Computed values

Compound, Theory, Remark, Thermochemical threshold at 0 K [eV]
the gas-phase dissociative ionization e⁻ + RuMe4 → RuMe3⁺ + CH3 + 2 e⁻, PBE0-D3(BJ)//ωB97X-D3(BJ), not checked against measurements, 9.85